First-principles data

We ran RPBE-D3//r2SCAN+rVV10 on acetylacetone (enol) adsorbed on bare β-Ga2O3(010) (coverage 0.73 per nm², reacted: split into C5H7O2 (on Ga) and H (on O), 1 O-H bond opened) (remark: the surface is metastable, as it has a lower form; other products may be lower) and found that its reactive adsorption energy E_ads vs. gas-phase adsorbate (more negative = stronger binding) is -2.52 eV. When XeF2 precursor or reactant on a fluorinated hexagonal wurtzite ZnO(10-10) surface with 11.9 fluorine atoms per nm² (coverage 0.75 per nm², reacted: split into XeF (on O) and F (on Zn), 1 Xe-F bond opened) is calculated with r2SCAN+rVV10 (remark: not checked against measurements; the surface is metastable, as it has a lower form; other products may be lower), the reactive adsorption energy E_ads vs. gas-phase adsorbate (more negative = stronger binding) is -1.33 eV. We ran rev-vdW-DF2 on RuCp2 adsorbed on bare TiN(111), ending in Ti (coverage 1.08 per nm², reacted: split into RuC10H8 (on Ti) and 2 × H (on Ti), 2 Ru-C and 2 C-H bonds opened) (remark: the same calculation in r2SCAN+rVV10 missed its lab check; other products may be lower) and found that its reactive adsorption energy E_ads vs. gas-phase adsorbate (more negative = stronger binding) is -7.01 eV. When ClF3 adsorbed on bare Si0.5Ge0.5(100), with buckled dimers (p(2×2)) (coverage 0.82 per nm², reacted: split into Cl (on Ge) and 3 × F (on Si), 3 Cl-F bonds opened) is calculated with HSE06-D3//r2SCAN+rVV10 (remark: the same calculation in r2SCAN+rVV10 missed its lab check; one random arrangement of the alloy), the reactive adsorption energy E_ads vs. gas-phase adsorbate (more negative = stronger binding) is -13.78 eV. We ran rev-vdW-DF2 on PhSH adsorbed on bare θ-TaN(0001), ending in Ta (coverage 1.12 per nm², reacted: split into C6H5S (on Ta) and H (on Ta), 1 S-H bond opened) (remark: the same calculation in r2SCAN+rVV10 missed its lab check; the surface is metastable, as it has a lower form; other products may be lower) and found that its reactive adsorption energy E_ads vs. gas-phase adsorbate (more negative = stronger binding) is -7.05 eV. We ran HSE06-D3//r2SCAN+rVV10 on atomic H adsorbed on amorphous SiO2 with 2.1 OSiMe3 and 2.1 OH per nm² (coverage 0.69 per nm², reacted: CH4 (with CH3 from the surface, unbound)) (remark: not checked against measurements; one small patch, and a learned potential made the glass; the surface is metastable, as it has a lower form; other products may be lower) and found that its reactive adsorption energy E_ads vs. gas-phase adsorbate (more negative = stronger binding) is -0.84 eV. We ran rev-vdW-DF2 on W(110) with adsorbed AsH3 and no other surface species or termination layer (coverage 0.88 per nm², reacted: split into As (on W) and 3 × H (on W), 3 As-H bonds opened) (remark: the same calculation in r2SCAN+rVV10 missed its lab check; other products may be lower) and found that its reactive adsorption energy E_ads vs. gas-phase adsorbate (more negative = stronger binding) is -5.05 eV. We ran ωB97M-V//r2SCAN+rVV10 on trifluoroacetylacetone (enol) adsorbed on hydroxylated monoclinic HfO2(-111), with 2.3 terminal OH and 2.3 bridging OH per nm² (coverage 0.76 per nm², reacted: split into C5H4O2F3 (on Hf) and H (on O), 1 O-H bond opened) (remark: not checked against measurements; other products may be lower) and found that its reactive adsorption energy E_ads vs. gas-phase adsorbate (more negative = stronger binding) is -2.23 eV. We ran HSE06-D3//r2SCAN+rVV10 on SiH2I2 adsorbate on a clean bixbyite Y2O3(111) slab (coverage 0.52 per nm², reacted: split into SiH2I (on O and Y) and I (on Y), 1 I-Si bond opened) (remark: not checked against measurements; other products may be lower) and found that its reactive adsorption energy E_ads vs. gas-phase adsorbate (more negative = stronger binding) is -4.72 eV. When O2 on the bare RuAl(110) surface (coverage 1.00 per nm², reacted: split into 2 × O (on Al and Ru), 1 O-O bond opened) is calculated with vdW-DF2 (remark: the same calculation in r2SCAN+rVV10 missed its lab check; other products may be lower), the reactive adsorption energy E_ads vs. gas-phase adsorbate (more negative = stronger binding) is -6.49 eV. We ran vdW-DF2 on AlHMe2 adsorbed on bare Mo(110) (coverage 0.89 per nm², reacted: split into AlCH3 (on Mo), H (on Mo) and CH3 (on Mo), 1 Al-H and 1 Al-C bonds opened) (remark: the same calculation in r2SCAN+rVV10 missed its lab check; counts from the monomer, though the vapour can be largely dimers; other products may be lower) and found that its reactive adsorption energy E_ads vs. gas-phase adsorbate (more negative = stronger binding) is -2.06 eV. When SiCl4 on the α-Al2O3(0001) facet, hydroxylated with 5.1 terminal and 5.1 bridging OH per nm² (coverage 0.73 per nm², reacted: split into SiOHCl3 (with OH from the surface, unbound) and Cl (on Al), 1 Si-Cl bond opened) is calculated with ωB97M-V//r2SCAN+rVV10 (remark: not checked against measurements; other products may be lower), the reactive adsorption energy E_ads vs. gas-phase adsorbate (more negative = stronger binding) is -1.40 eV.